First-principles data

| crystal | space group | case | functional | result |
|---|---|---|---|---|
| Mg3VN2Se2 | P21/m | - | r²SCAN+rVV10 | formation energy -1.22 eV/atom |
| orthorhombic Zr4TaWTc4C5 | Pma2, #28 | - | PBEsol | bulk modulus 270 GPa |
| tetragonal Mn4Ni | I4/m, #87 | - | r²SCAN | shear modulus 48 GPa; Young's modulus 123 GPa |
| trigonal Rb3SeS2 | P321, #150 | - | HSE06 | calculated band gap 2.28 eV |
| tetragonal CrNb9O7 | P4/mmm, #123 | double counting: following, bands: pbesol, kelvin: 600 | PBEsol+DMFT at 600 K, paramagnetic | paramagnet's gap by DMFT 0.0 eV; mass enhancement by DMFT 1.21; electronic heat capacity coefficient γ by DMFT, per formula unit 18.6 mJ/(mol K²); paramagnet's largest lasting local moment along one axis by DMFT 0.50 μB; largest instantaneous local moment along one axis by DMFT 1.94 μB |
| CoPd4Cu3 | Im-3m | - | r²SCAN | density 10.55 g/cm³; energy above competing phases -2 meV/atom; cohesive energy 4.20 eV/atom; states at Fermi level 0.49 per eV per atom |
| monoclinic Cu2ZnSiSeS3 | Cm, #8 | - | r²SCAN | shear modulus 36 GPa; Young's modulus 96 GPa |
| Sc2Re | I4/mmm | - | r²SCAN | calculated band gap 0.00 eV |